DFT results

rev-vdW-DF2 gives BrScTe [Pmmn, No. 59] a formation energy per atom of -1.46 eV per atom.
DFT-r2SCAN predicts that TiPt2Cu [Pmmn] has a formation energy per atom of -0.81 eV per atom.
DFT-r2SCAN gives Bi3Ge6MoO18 [P3, No. 143] a formation energy per atom of -1.62 eV per atom.
DFT-r2SCAN gives LaNiO6RuSr [Cm, No. 8] a formation energy per atom of -2.32 eV per atom.
HSE06+D3 gives ordered Cd0.2Zn0.8S [P3m1, No. 156] a formation energy per atom of -0.90 eV per atom.
r2SCAN+rVV10 gives CdSiTe4Tl2 [I-42m, No. 121] a formation energy per atom of -0.35 eV per atom.
DFT-r2SCAN gives O11SrZr5 [P2_1/c, No. 14] a formation energy per atom of -3.60 eV per atom.
DFT-r2SCAN predicts that RuSn [Pm-3m] has a formation energy per atom of -0.06 eV per atom.
DFT-r2SCAN gives Ta8TiW2 [C2/m, No. 12] a formation energy per atom of -0.03 eV per atom.
r2SCAN+rVV10 gives NY2Zr [Immm, No. 71] a formation energy per atom of -0.95 eV per atom.
DFT-r2SCAN gives Sm2Co5B4 [Fmmm] a formation energy per atom of -0.42 eV per atom.
DFT-r2SCAN gives Pt3SnBi5 [P2/m] a formation energy per atom of -0.31 eV per atom.